compound  symmetry  case  theory  result
IrRu4  P-3m1  uniaxial strain ε = -0.5% along [0001]  CHGNet 0.3.0 (machine-learned potential)  energy difference ΔE with respect to the unstrained lattice 0.240 meV atom⁻¹; uniaxial stress (tension positive) -1.004 GPa
TaNbCo6  P4/mmm  +1.6% biaxial strain in the (001) plane  MACE-MPA-0 (machine-learned potential)  energy difference ΔE with respect to the unstrained lattice 5.980 meV atom⁻¹; average in-plane normal stress (+ tensile, − compressive) 4.701 GPa